First-principles data

* OH-covered bixbyite In₂O₃(111), bridging OH site density 3.4 per nm², reaction OH* + N2H4 → NHNH2* + H2O (surface group's replacement), cell cross-section 1.78 nm² parallel to the surface: r²SCAN+rVV10 (remark: not checked against measurements) ΔE_ads before reaction (negative if bound) -1.46 eV, E(separated products) − E(separated reactants) -0.32 eV, reaction energy to the adsorbed product state, referenced to the separated reactants, before desorption -1.03 eV, energy cost of desorbing the gaseous product from the surface 0.71 eV
* bare WC(0001), ending in W, ordered monolayer of the amine C8H19N (R-NH2 → RNH2*, R = octyl), coverage 3.9 molecules nm⁻², 2 per surface cell: r²SCAN+rVV10 on rev-vdW-DF2 geometries (remark: not checked against measurements) energy change per molecule on reaction of the gas with the uncoated surface (negative if energy is released) -1.82 eV, work function of the bare surface 5.15 eV
* In1 P1 (space group F4̄3m), germanium on the indium sublattice at the P-core 30° Shockley partial dislocation, Burgers vector 1/6⟨112⟩, line along ⟨110⟩, glide plane (111), core structure: glide set, with its core atoms paired along the line, one defect per 16.7 Å of line: r²SCAN (remark: this method missed its lab check in Si; includes the potential of a charged line, which depends on the cell) binding energy to the dislocation in charge state +1 (positive = attractive) 0.17 eV
* clean AlN(0001̄) surface with aluminum adatoms in a (2×2) arrangement, reaction C3H8(g) → CH(CH3)2* + H* (dissociative adsorption; CH(CH3)2 goes to the Al adatom and H to the N rest atom) at an adatom and the nearest rest atom (bare Al and bare N), cell cross-section 1.00 nm² parallel to the surface: RPBE//r²SCAN+rVV10 (remark: r2SCAN+rVV10 missed its lab check on barriers) E_a from the adsorbed state 1.25 eV, E_TS − E(separated reactants) 1.24 eV, reverse reaction barrier 2.98 eV
* bilayer WSi₂N₄ in the parallel AbBcBbA BcCaCcB configuration, out-of-plane pressure of 1 GPa, stacking labeled bottom to top, anions in uppercase: rev-vdW-DF2 (remark: not checked against measurements) vacuum-aligned VBM (upper-side vacuum) -5.147 eV, conduction band minimum relative to the top vacuum level -3.267 eV
* uncovered W(100) substrate, one impact of a neutral 15 eV He atom, impacting along the normal, in-plane distances 1.16 Å and 1.63 Å from two uppermost W atoms, at 0 K: r²SCAN (remark: not checked against measurements; one trajectory, not a mean; too near zero to tell its sign) net energy change of the relaxed slab plus any departed species at rest, relative to the pristine slab and the free projectile -0.10 eV
* Hf(NH₂)I₃* → HfI₃* + NH₂* on Hf/N-terminated HfN(100): RPBE//rev-vdW-DF2 (remark: this method puts whole depositions too far uphill) surface reaction energy ΔE, each adsorbate in its own cell 1.19 eV
* amorphous In-Ga oxide (In:Ga = 2:1), In atom (bonded to 6 O at 2.11 to 2.34 Å), defect-free, quenched sample 6: LAK on r²SCAN geometries (remark: such values missed their lab check, which had only other elements; a learned potential made the glass) ¹¹⁵In nuclear quadrupole coupling constant (C_Q) 122 MHz